the gas-phase dissociative electron attachment e⁻ + HfCl(OMe) → HfCl + OCH3⁻ was studied in ωB97M-V//ωB97X-D3(BJ) (remark: not checked against measurements; the spin-orbit correction may lower a closed shell slightly too much), where its 0 K thermochemical limit for the reaction equals 3.85 eV.

Within B2GP-PLYP-D3(BJ)//ωB97X-D3(BJ), the gas-phase dissociative electron attachment e⁻ + RuF2(CO)2 → RuF(CO)2 + F⁻ (remark: not checked against measurements; a ground state's spin is unsure) is found to have a 0 K thermochemical limit for the reaction of -0.18 eV.